DFT results

At the HISS level, Mg on the Hf site (MgHf) in monoclinic hafnium(IV) oxide (P21/c, no. 14) (net magnetization 1 μB (q = -1), 0 μB (q = -2)) (remark: one charge is never the lowest (negative U); such values missed their lab check) shows an energy released on relaxing charge state -1 from the equilibrium geometry of charge state -2 to its own of 1.46 eV, a Huang–Rhys factor S for relaxation in charge state -1 from the geometry of charge state -2 of 42, an effective phonon energy ħΩ in charge state -1, along the -1/-2 configuration coordinate of 31 meV, an energy released on relaxing charge state -2 from the equilibrium geometry of charge state -1 to its own of 1.56 eV, a Huang–Rhys factor S for relaxation in charge state -2 from the geometry of charge state -1 of 41 and an effective phonon energy ħΩ in charge state -2, along the -1/-2 configuration coordinate of 34 meV.